First-principles data

formula & space group & case & functional & remark & E$_{ST}$ [eV] \\
\hline
alpha-silver gallium oxide & - & small electron polaron & DFT-r2SCAN & no self-trapped carrier was found & 0.00 \\
orthorhombic AlSiP$_3$ & Pnma, No. 62 & small electron polaron & DFT-r2SCAN & no self-trapped carrier was found & 0.00 \\